DFT results

Crystal, Case, Functional, Remark, Result
CH₃CHNH on Pt(111), -, RPBE//rev-vdW-DF2, the same calculation in rev-vdW-DF2 missed its lab check, "adsorption energy (negative if bound) -0.33 eV; formation energy (against CH4(g), NH3(g) and H2(g)) 2.58 eV"
"AlH₂(N(CH₃)₂) on Ni₂Al₃(101̄1), Al termination", -, RPBE//rev-vdW-DF2, the same calculation in rev-vdW-DF2 missed its lab check, "adsorption energy (negative if bound) -1.81 eV; formation energy (against Al(s), CH4(g), NH3(g) and H2(g)) 0.96 eV"
Al(EtCp)(CH3)2 adsorbed on Al/Ru-terminated RuAl(110), -, optB88-vdW//rev-vdW-DF2, "the same calculation in rev-vdW-DF2 missed its lab check; an adsorbate's ring lies on the surface, and has nearly left its metal", "adsorption energy (negative if bound) -2.91 eV; formation energy (against Al(s), CH4(g) and H2(g)) 5.08 eV"
NF₃ adsorbed on amorphous HfO₂ with 6.7 F per nm², "coverage 0.84 per nm², intact", rev-vdW-DF2//r2SCAN+rVV10, "not checked against measurements; one small patch, and a learned potential made the glass; the surface is metastable, as it has a lower form; at best metastable, as a reacted form is lower in r2SCAN+rVV10", adsorption energy (negative if bound) -0.35 eV
NF₃ on clean Ni(111), "coverage 1.20 per nm², intact", r2SCAN+rVV10, "this method missed its lab check; at best metastable, as a reacted form is lower in r2SCAN+rVV10", adsorption energy (negative if bound) -0.43 eV
Si2Cl6 adsorbed on Ni/Si-terminated NiSi(111) precovered with 1.9 dmap per nm², "1.54 nm² cell, dmap: 1-dimethylamino-2-propoxide", RPBE//rev-vdW-DF2, the same calculation in rev-vdW-DF2 missed its lab check on clean surfaces; the layer has a lower arrangement that the search missed, adsorption energy (negative if bound) 0.42 eV
cyclo-CH₂CH₂CH₂CHCH adsorption structure on Rh(100), -, rev-vdW-DF2, this method missed its lab check, adsorption energy (negative if bound) -1.59 eV; formation energy (against CH4(g) and H2(g)) 3.22 eV
HCOOH adsorbed at Ru(0001) with 1.9 nm⁻² of pre-adsorbed chd, "1.59 nm² cell, chd: 1,3-cyclohexadiene", optB88-vdW//rev-vdW-DF2, the same calculation in rev-vdW-DF2 missed its lab check on clean surfaces, adsorption energy (negative if bound) -0.90 eV
atomic I adsorbed on Si-terminated CoSi2(111) precovered with 3.4 (EtCp) per nm², 1.49 nm² cell, RPBE//rev-vdW-DF2, the same calculation in rev-vdW-DF2 missed its lab check on clean surfaces; the layer has a lower arrangement that the search missed, adsorption energy (negative if bound) -1.98 eV
CO(ads) on C-precovered Mo(110) with an C areal density of 11.6 × 10^14 cm⁻², 1.12 nm² cell, optB88-vdW//rev-vdW-DF2, the same calculation in rev-vdW-DF2 missed its lab check on clean surfaces; the surface itself rearranges; the layer rearranges into a lower form than its reference; the search may have missed a lower arrangement of the layer; may include a further rebuilding of the surface, adsorption energy (negative if bound) -1.76 eV; change in adsorption energy from the clean surface (positive if weaker) 0.15 eV
"HBr adsorbate on fluorinated MgO(111), σ(bridging F) = 13.1 nm⁻²", "coverage 1.09 per nm², intact", RPBE-D3//r2SCAN+rVV10, not checked against measurements, adsorption energy (negative if bound) -0.19 eV
SiH₂I₂ on GaN(0001) with the top Ga atoms 75% NH₂- and 25% NH₃-covered, "coverage 0.95 per nm², intact", RPBE-D3//r2SCAN+rVV10, not checked against measurements; the slab has an unscreened polarization field, adsorption energy (negative if bound) -0.44 eV